DFT results

Calculations on the aqueous reduction [CeF4(H2O)4] + e⁻ → [CeF4(H2O)3]⁻ + H2O with r2SCAN-D4/SMD//B3LYP-D4 with 12 explicit outer waters (remark: the method's mean absolute error on like measurements is 0.30 V; Ce's f orbital was held fixed, which can move it by several kJ/mol) yield an E⁰ vs. standard hydrogen electrode of 0.08 V.
Calculations on the aqueous half-reaction [WO2F2(OH)(H2O)]⁻ + H⁺ + e⁻ ⇌ [WOF2(OH)2]⁻ + H2O with r2SCAN-D4/SMD//B3LYP-D4 with 12 explicit outer waters (remark: the method's mean absolute error on like measurements is 0.30 V) yield an E⁰ vs. standard hydrogen electrode of -0.92 V.
With ωB97M-V/SMD//B3LYP-D4 with 12 explicit outer waters, we obtain for the (2+/+) half-cell of aqueous [Ce(SO4)(H2O)7] (ligand, in any protonation state: sulfate) (remark: the method's mean absolute error on like measurements is 0.19 V) an E⁰ vs. standard hydrogen electrode of 2.02 V.
Calculations on the aqueous half-reaction [Cu(C3H4N2)3(H2O)2]²⁺ + e⁻ ⇌ [Cu(C3H4N2)3]⁺ + 2 H2O (ligand, in any protonation state: imidazole) with ωB97M-V/C-PCM//B3LYP-D4 with no outer waters and a literature proton hydration energy (remark: the same calculation in ωB97M-V/SMD missed its lab check) yield an E⁰ vs. standard hydrogen electrode of 0.60 V.
Calculations on the aqueous half-reaction [WOCl(OH)3(H2O)]⁻ + H⁺ + e⁻ → [WCl(OH)4(H2O)]⁻ with PBE0-D3(BJ)/SMD//B3LYP-D4 with no outer waters (remark: the same calculation in ωB97M-V/SMD missed its lab check; the method's mean absolute error on like measurements is 0.38 V) yield an E⁰ vs. standard hydrogen electrode of -0.92 V.